According to optB88-vdW on rev-vdW-DF2 geometries, an ordered monolayer of the phosphonic acid C11H23O3P (R-PO(OH)2 → RPO3H* + ½ H2, R = undec-10-enyl) on adsorbate-free Al(111) surface (4.15 molecules per nm², 2 per cell) (remark: not checked against measurements; noisy by about 0.05 eV) has a surface work function prior to functionalisation of 4.21 eV.